Computed values

crystal & system & theory & remark & core-level C 1s binding-energy shift (relative to C bonded to 2 C and F in gaseous C4F6) [eV] & initial-state part of the C 1s shift (relative to C bonded to 2 C and F in gaseous C4F6) [eV] & final-state (screening) part of the C 1s shift (relative to C bonded to 2 C and F in gaseous C4F6) [eV] \\
\hline
AlN(0001), with NH2 on three in four of the top Al atoms and NH3 on the rest & C atom (in C4HF5; bonded to F and 2 C, and to N of the surface) of reacted hexafluorobutadiene (split into C4HF5 (with H from the slab, on N) and F (with no bond to the surface)), coverage 1.00 per nm² & r2SCAN ΔSCF on r2SCAN+rVV10 geometries & not checked against measurements; the slab has an unscreened polarization field; other products may be lower & -1.90 & -0.41 & -1.49 \\